wurtzite GaN (P6₃mc), B_Ga–As_N pair, charge state 0, Cs symmetry | HSE06 at r2SCAN's lattice | interatomic distance d_B–N from the defect B, averaged over 3 adjacent N atoms 1.633 angstrom